Simulation summary

r2SCAN run on Ba-Pt-Cu compound Ba2PtCu2 in Immm, no. 71 finished: mean atomic volume = 24.4 A^3/atom
r2SCAN run on tantalum tungsten molybdenum arsenide TaW10Mo3As in P3m1, no. 156 finished: mass density = 16.64 g/cc, ΔE vs. competing phases = 86 meV atom⁻¹, atomisation energy per atom = 7.16 eV per atom, N(E_F) = 0.41 per eV per atom
PBEsol run on Hf-Cd compound HfCd in Cmcm, no. 63 finished: G-modulus = 30 GPa, elastic modulus = 83 GPa
r2SCAN run on AcAlO6SrTi in P4/nmm, no. 129 finished: mass density = 6.90 g/cc, ΔE vs. competing phases = -9 meV atom⁻¹, atomisation energy per atom = 6.59 eV per atom
r2SCAN+rVV10 run on indium aluminum arsenide InAl2As3 in Pmn21, no. 31 finished: mass density = 4.46 g/cc, ΔE vs. competing phases = 19 meV atom⁻¹, atomisation energy per atom = 3.73 eV per atom
r2SCAN run on ordered Mg0.5Zn0.5Se0.5S0.5(11-20) surface in P3m1, no. 156 finished: valence band maximum below the vacuum level = 6.18 eV
RPBE run on Ti6CN5 in C2/m, (131) surface (remark: on (131), N next to Ti, H to N and Ti) finished: RPBE activation energy for NH3 dissociation from the gas phase = 0.61 eV, activation barrier E_a for NH3(ads) dissociation calculated with the RPBE functional = 0.96 eV, NH3 dissociation TS energy (RPBE) = 0.61 eV
r2SCAN run on Pd-Fe-Al compound Pd2FeAl in I4/mmm, no. 139 finished: heat of formation = -0.50 eV per atom
r2SCAN+rVV10 run on PdSSe in P21, no. 4 finished: heat of formation = -0.32 eV per atom
r2SCAN run on V-W-Re-Al compound V2WRe4Al in I4/mmm, no. 139, (314) surface finished: work function = 4.45 eV
r2SCAN run on Mn-Pt-Zn-Al compound MnPt2Zn2Al2 in R-3m, no. 166 finished: G-modulus = 52 GPa, elastic modulus = 139 GPa
r2SCAN run on Ta-Ni-Ru compound Ta2NiRu in Cmcm, no. 63, (110) surface finished: work function = 4.06 eV
HSE06 run on Ti2TaO5N in I41md finished: total magnetic moment per atom = 0.00 μB/atom
r2SCAN+rVV10 run on AgBaLiS4Sn(301) surface in I-4, no. 82 finished: E_surf = 0.69 J/m2
r2SCAN run on CuAl in Pmma, (100) surface finished: E_surf = 0.80 J/m2
r2SCAN+rVV10 run on indium selenide In2Se3 in P21/c, no. 14 finished: total magnetic moment per atom = 0.00 μB/atom
r2SCAN run on Ba-Pd-Sn compound BaPd2Sn in Pnma, no. 62, (011) surface finished: work function = 1.89 eV
r2SCAN run on Sr-Ir-In compound SrIrIn4 in Pmma, no. 51, (011) surface finished: E_surf = 0.87 J/m2
r2SCAN run on La2Y5Hf6N15 in Cm finished: G-modulus = 109 GPa, elastic modulus = 275 GPa
HSE06 run on MgSe in Pm-3n finished: calculated bandgap = 3.36 eV [experiment: MgSe (zinc blende, F-43m): band gap = 4.05 eV (300 K)]
r2SCAN run on lanthanum terbium gold arsenide La2TbAu2As4 in C2/m, no. 12, (001) surface finished: work function = 5.33 eV
derived from the study of a defect (r2SCAN, against HSE06's band edges), and from the study of self-trapping (r2SCAN, with the carrier's self-interaction removed) run on LiO13Sn3TaZr2 in P21, no. 4 finished: energy change on substituting a proton for a hole = -2.04 eV
r2SCAN+rVV10 run on FO2V(010) surface in P212121, no. 19 (remark: perhaps lowered by a distortion) finished: E_surf = 0.69 J/m2
HSE06 run on zinc indium tin nitride ZnInSnN3 in Pnnm, no. 58 finished: calculated minimum direct energy gap = 0.96 eV